We ran r²SCAN on Si at the Σ5 (310)[001] symmetric tilt grain boundary in fcc Cu (substituting on the most open Cu site, one solute atom per 0.81 nm²) (remark: this method missed its lab check) and found that its energy change on moving the solute from a substitutional site in bulk Cu to the segregation site is 0.27 eV.